First-principles data

adsorbate-free Co (0001) facet, intact adsorbed acetone, adsorbed at an areal density of 1.19/nm² / r²SCAN on r²SCAN+rVV10 geometries / Φ (with adsorbate) 4.11 eV